Within hybrid DFT (HSE06), AgCuCdGeSe4 (I-4, tetragonal) is found to have a calculated lowest direct bandgap of 0.82 eV and a calculated fundamental gap including spin–orbit effects of 0.73 eV.
The (112) surface of CaAl3 (Cmcm) was studied in DFT (r2SCAN), where its surface formation energy equals 0.75 J m⁻².
PdAlTe2 (I-42d, tetragonal) was studied in r2SCAN+rVV10, where its crystallographic density Dx equals 5.75 g/cm3, its energy relative to competing phases equals 223 meV/atom, its cohesive energy Ec equals 3.61 eV atom⁻¹ and its density of states at the Fermi energy equals 0.80 per eV per atom.
Within DFT-PBEsol, Mg13Cd4Al12 (I-43m, cubic) is found to have a ΔEf of 0.01 eV atom⁻¹.
Within r2SCAN+rVV10, CsDySeS (P63mc, hexagonal) is found to have a bulk modulus K of 45 GPa.
Li2BaMg6Ti6O20 (R-3, rhombohedral) was studied in r2SCAN+U, where its magnetic moment per atom equals 0.00 Bohr magnetons per atom.
LiMgZn2GaO5 (C2, monoclinic) was studied in r2SCAN+U, scaled to measurement, where its r²SCAN+U emission energy Eem of Mn²⁺ equals 2.45 eV.
Ru2PtGa4 (I4/mmm) was studied in DFT (r2SCAN), where its magnetic moment per atom equals 0.00 Bohr magnetons per atom.